Simulation summary

## Cd4MgSe5 (I-4m2)
GGA-PBEsol results
elastic constant C13: 45.01 GPa
elastic constant C33: 61.22 GPa
elastic constant C44: 22.25 GPa
Poisson's ratio (Hill average): 0.363
longitudinal speed of sound in a polycrystal: 3.702 km/s
transverse speed of sound in a polycrystal: 1.714 km/s

## YFe2GeSi (I4mm, No. 107)
GGA-PBEsol results
elastic constant C13: 120.3 GPa
elastic constant C33: 200.0 GPa
elastic constant C44: 86.99 GPa
largest spin moment on one atom: 0.186 μB
Poisson's ratio (Hill average): 0.289
longitudinal speed of sound in a polycrystal: 6.027 km/s

## BaZnOTe (P63mc, No. 186)
GGA-PBEsol results
elastic constant C13: 25.74 GPa
elastic constant C33: 66.72 GPa
elastic constant C44: 22.04 GPa
Poisson's ratio (Hill average): 0.291
longitudinal speed of sound in a polycrystal: 3.714 km/s
transverse speed of sound in a polycrystal: 2.017 km/s

## LuGaCO (R-3m, No. 166)
GGA-PBEsol results
elastic constant C13: 98.03 GPa
elastic constant C33: 272.6 GPa
elastic constant C44: 89.81 GPa
Poisson's ratio (Hill average): 0.239
longitudinal speed of sound in a polycrystal: 5.880 km/s
transverse speed of sound in a polycrystal: 3.443 km/s

## LiAgB2Te4 (I-4, No. 82)
GGA-PBEsol results
elastic constant C13: 47.12 GPa
elastic constant C33: 64.17 GPa
elastic constant C44: 29.65 GPa
Poisson's ratio (Hill average): 0.324
longitudinal speed of sound in a polycrystal: 3.808 km/s
transverse speed of sound in a polycrystal: 1.945 km/s

## NaGaS2 (P-3m1, No. 164)
GGA-PBEsol results
elastic constant C13: 23.94 GPa
elastic constant C33: 106.5 GPa
elastic constant C44: 25.36 GPa
Poisson's ratio (Hill average): 0.270
longitudinal speed of sound in a polycrystal: 5.437 km/s
transverse speed of sound in a polycrystal: 3.053 km/s

## NbPdS2 (R-3m, No. 166)
GGA-PBEsol results
elastic constant C13: 84.95 GPa
elastic constant C33: 462.3 GPa
elastic constant C44: 25.26 GPa
Drude plasma energy (mean over directions): 3.483 eV
Drude plasma energy (in the basal plane): 3.996 eV
resistivity times mean free path, ρλ (mean over directions): 23.08 10⁻¹⁶ Ω m²

## VCu3 (Fm-3m, No. 225)
HSE results
elastic constant C13: 147.9 GPa
elastic constant C33: 179.7 GPa
elastic constant C44: 117.2 GPa
Poisson's ratio (Hill average): 0.344

## InAl4P2As3 (R3m, No. 160)
GGA-PBEsol results
elastic constant C13: 39.93 GPa
elastic constant C33: 143.4 GPa
elastic constant C44: 33.43 GPa
Poisson's ratio (Hill average): 0.277
Vickers hardness (empirical estimate): 5.802 GPa
longitudinal speed of sound in a polycrystal: 5.799 km/s

## LiSrAs (P-6m2, No. 187)
GGA-PBEsol results
elastic constant C13: 10.36 GPa
elastic constant C33: 90.58 GPa
elastic constant C44: 19.28 GPa
Poisson's ratio (Hill average): 0.214
longitudinal speed of sound in a polycrystal: 4.461 km/s
transverse speed of sound in a polycrystal: 2.690 km/s

## ScAuAg (I4mm, No. 107)
HSE results
elastic constant C13: 74.57 GPa
elastic constant C33: 200.8 GPa
elastic constant C44: 57.09 GPa
Poisson's ratio (Hill average): 0.302

## Mg2SiGeAs4 (I-4)
WC results
elastic constant C13: 50.12 GPa
elastic constant C33: 66.70 GPa
elastic constant C44: 38.09 GPa
Poisson's ratio (Hill average): 0.312
longitudinal speed of sound in a polycrystal: 4.935 km/s
transverse speed of sound in a polycrystal: 2.581 km/s

## MgZn3Se2Te2 (P3m1, No. 156)
vdW-DF-cx results
elastic constant C13: 31.05 GPa
elastic constant C33: 91.70 GPa
elastic constant C44: 11.60 GPa
Poisson's ratio (Hill average): 0.345
longitudinal speed of sound in a polycrystal: 3.775 km/s
transverse speed of sound in a polycrystal: 1.837 km/s

## YAuSe2 (R-3m, No. 166)
GGA-PBEsol results
elastic constant C13: 50.31 GPa
elastic constant C33: 173.3 GPa
elastic constant C44: 1.39 GPa
Poisson's ratio (Hill average): 0.432

## Ba2CaRuSe6 (I4/m)
GGA-PBEsol results
elastic constant C13: 24.72 GPa
elastic constant C33: 93.16 GPa
elastic constant C44: 8.20 GPa
largest spin moment on one atom: 0.102 μB
Poisson's ratio (Hill average): 0.382
longitudinal speed of sound in a polycrystal: 3.604 km/s

## ZnSnBr6 (R-3, No. 148)
DFT-LDA results
elastic constant C13: 26.25 GPa
elastic constant C33: 70.74 GPa
elastic constant C44: 20.55 GPa
Poisson's ratio (Hill average): 0.284
longitudinal speed of sound in a polycrystal: 3.348 km/s
transverse speed of sound in a polycrystal: 1.840 km/s

## B2Al3P2As3 (R3m, No. 160)
GGA-PBEsol results
elastic constant C13: 48.81 GPa
elastic constant C33: 223.9 GPa
elastic constant C44: 43.28 GPa
Poisson's ratio (Hill average): 0.258
Vickers hardness (empirical estimate): 7.988 GPa
longitudinal speed of sound in a polycrystal: 6.747 km/s

## ZrCuAg (I4mm, No. 107)
GGA-PBEsol results
elastic constant C13: 117.6 GPa
elastic constant C33: 188.5 GPa
elastic constant C44: 58.29 GPa
Drude plasma energy (mean over directions): 2.713 eV
Drude plasma energy (in the basal plane): 3.068 eV
Drude plasma energy (along c): 1.803 eV

## Lu2Ga (I4/mmm, No. 139)
HSE results
elastic constant C13: 44.18 GPa
elastic constant C33: 98.20 GPa
elastic constant C44: 58.45 GPa
Poisson's ratio (Hill average): 0.212
longitudinal speed of sound in a polycrystal: 3.526 km/s
transverse speed of sound in a polycrystal: 2.131 km/s

## KIrTe2 (P63/mmc)
GGA-PBEsol results
elastic constant C13: 27.10 GPa
elastic constant C33: 50.13 GPa
elastic constant C44: 16.33 GPa
Poisson's ratio (Hill average): 0.288
longitudinal speed of sound in a polycrystal: 3.280 km/s
transverse speed of sound in a polycrystal: 1.789 km/s

## lithium niobate-type MgTiO3
N12 results
elastic constant C13: 93.76 GPa
elastic constant C33: 267.8 GPa
elastic constant C44: 69.22 GPa
Poisson's ratio (Hill average): 0.290
longitudinal speed of sound in a polycrystal: 8.387 km/s
transverse speed of sound in a polycrystal: 4.558 km/s
lab value: MgTiO3 (ilmenite structure, R-3): longitudinal speed of sound = 8.38 km/s (polycrystal), transverse speed of sound = 4.49 km/s (polycrystal)

## BaCa2Bi2 (P-3m1, No. 164)
GGA-PBEsol results
elastic constant C13: 21.03 GPa
elastic constant C33: 36.15 GPa
elastic constant C44: 23.05 GPa
Poisson's ratio (Hill average): 0.269
longitudinal speed of sound in a polycrystal: 3.071 km/s
transverse speed of sound in a polycrystal: 1.725 km/s

## Mg3P2 (P-3m1)
GGA-PBEsol results
elastic constant C13: 33.25 GPa
elastic constant C33: 104.0 GPa
elastic constant C44: 33.30 GPa
Poisson's ratio (Hill average): 0.297
longitudinal speed of sound in a polycrystal: 6.701 km/s
transverse speed of sound in a polycrystal: 3.603 km/s

## Be3CdS2Se2 (R3m)
GGA-PBEsol results
elastic constant C13: 41.31 GPa
elastic constant C33: 178.6 GPa
elastic constant C44: 31.27 GPa
Poisson's ratio (Hill average): 0.278
longitudinal speed of sound in a polycrystal: 5.471 km/s
transverse speed of sound in a polycrystal: 3.034 km/s

## PbHg2ZnS4 (I-42m)
GGA-PBEsol results
elastic constant C13: 50.34 GPa
elastic constant C33: 55.60 GPa
elastic constant C44: 11.83 GPa
Poisson's ratio (Hill average): 0.432
longitudinal speed of sound in a polycrystal: 3.187 km/s
transverse speed of sound in a polycrystal: 1.102 km/s

## V2Al (I4/mmm, No. 139)
GGA-PBEsol results
elastic constant C13: 102.0 GPa
elastic constant C33: 245.9 GPa
elastic constant C44: 123.3 GPa
Poisson's ratio (Hill average): 0.246
longitudinal speed of sound in a polycrystal: 7.488 km/s
transverse speed of sound in a polycrystal: 4.346 km/s

## AlB2-type NbB2 (P6/mmm, No. 191)
DFT-LDA results
elastic constant C13: 202.2 GPa
elastic constant C33: 488.3 GPa
elastic constant C44: 244.2 GPa
Poisson's ratio (Hill average): 0.207
longitudinal speed of sound in a polycrystal: 9.363 km/s
transverse speed of sound in a polycrystal: 5.694 km/s

## Cd2BeSeTe2 (P3m1, No. 156)
GGA-PBEsol results
elastic constant C13: 33.37 GPa
elastic constant C33: 97.63 GPa
elastic constant C44: 14.70 GPa
Poisson's ratio (Hill average): 0.335
longitudinal speed of sound in a polycrystal: 3.593 km/s
transverse speed of sound in a polycrystal: 1.791 km/s

## Cd2MgSTe2 (P3m1, No. 156)
GGA-PBEsol results
elastic constant C13: 30.58 GPa
elastic constant C33: 72.91 GPa
elastic constant C44: 10.75 GPa
Poisson's ratio (Hill average): 0.359
longitudinal speed of sound in a polycrystal: 3.557 km/s
transverse speed of sound in a polycrystal: 1.667 km/s

## ZrIr2Pd (P4/mmm, No. 123)
HSE results
elastic constant C13: 193.9 GPa
elastic constant C33: 399.3 GPa
elastic constant C44: 180.9 GPa
Poisson's ratio (Hill average): 0.262
longitudinal speed of sound in a polycrystal: 5.407 km/s
transverse speed of sound in a polycrystal: 3.072 km/s

## Be2CdZn2Te5 (I-4m2, No. 119)
GGA-PBEsol results
elastic constant C13: 40.47 GPa
elastic constant C33: 78.30 GPa
elastic constant C44: 31.00 GPa
Poisson's ratio (Hill average): 0.290
longitudinal speed of sound in a polycrystal: 3.909 km/s
transverse speed of sound in a polycrystal: 2.126 km/s

## MoNiAu2 (P4mm, No. 99)
GGA-PBEsol results
elastic constant C13: 170.0 GPa
elastic constant C33: 255.7 GPa
elastic constant C44: 64.63 GPa
Drude plasma energy (mean over directions): 5.212 eV
Drude plasma energy (in the basal plane): 5.525 eV
Drude plasma energy (along c): 4.519 eV